First-principles data

TiC on 1.8 nm HfO2 and 0.7 nm SiO2, oxygen plane with 3 N, contact plane with 4 Hf, second plane with 2 N by r2SCAN => threshold gate voltage -0.698 V, log₁₀ of the leakage current density through the gate stack 0.389 A/cm², channel sheet charge density 23.3 10¹²/cm², WF_eff 3.51 eV
HfN-gated stack (high-k: 2.2 nm HfO₂, IL: 0.7 nm SiO₂) with 3 N in the O plane by r2SCAN => threshold gate voltage -0.743 V, log₁₀ of the leakage current density through the gate stack -0.584 A/cm², WF_eff 3.47 eV
ZrN-gated HfO₂/SiO₂ stack (t_HfO₂ = 1.8 nm, t_SiO₂ = 0.7 nm, Al ×1 and Y ×1 in cap plane, VO ×3 in O plane, vacancy ×4 in contact plane) by drift-diffusion with the PBEsol/HSE06 barrier => threshold gate voltage 0.449 V
TiN gate on 2.5-nm-thick HfO₂ and 0.4-nm-thick SiO₂ with a capping plane containing 2 Al and an oxygen plane containing 1 N by LDA => threshold gate voltage -0.0126 V, log₁₀ of the leakage current density through the gate stack -3.84 A/cm², WF_eff 4.19 eV, work of separation W_sep 5.70 J m⁻²
MoC on 2.8 nm HfO2 and 0.7 nm SiO2, cap plane with 1 Al, oxygen plane with 3 vacant, contact plane with 4 vacant, second plane with 4 N by PBE => threshold gate voltage 0.268 V, log₁₀ of the leakage current density through the gate stack -8.31 A/cm², channel sheet charge density 5.47 10¹²/cm², WF_eff 4.49 eV, work of separation W_sep 8.30 J m⁻²
WC on 2.3 nm HfO2 and 0.7 nm SiO2 by drift-diffusion with the PBEsol/HSE06 barrier => threshold gate voltage -0.0391 V